DFT results

[HSE06] chalcopyrite copper aluminum disulfide: calculated min. direct gap = 3.17 eV [measured: band gap 3.5 eV (chalcopyrite)]